| Compound | Case | Method | Remark | Result |
|---|---|---|---|---|
| H-terminated Si(111) (one H per surface Si atom) | etch step (*Si)SiH2(OH) + HCl(g) → *SiH + SiH2Cl(OH)(g) (HCl breaking the last Si-Si back bond), computational cell spanning 1.15 nm² in the surface plane | HSE06-D3(BJ)//r2SCAN+rVV10 with a ωB97M-V cluster correction | not checked against measurements | adsorption energy before reaction (negative if bound) -0.30 eV; reaction energy (from the separated reactants to the separated products) -0.79 eV; reaction energy (from the separated reactants to the adsorbed products, before desorption) -1.07 eV; desorption energy of the gaseous product 0.29 eV |
| a-SiO$_{2}$ with 4.1 surface OH sites per nm² | etch step (*O)3SiCl + HF(g) → (*O)2SiClF + *OH (HF breaking the Si-O back bond), scission of the 1.64 Å bond at the Si with starting bonds Si-O 1.61, 1.63, 1.64 Å and Si-Cl 2.01 Å, in-plane cell area 1.45 nm² | HSE06-D3(BJ)//r2SCAN+rVV10 | not checked against measurements; one patch of a glass that a learned potential made; one site of one small amorphous model; the surface is metastable, as it has a lower form | adsorption energy before reaction (negative if bound) -0.63 eV; reaction energy (from the separated reactants to the product) -1.18 eV; reaction energy (from the separated reactants to the product, at the best site found) -1.61 eV |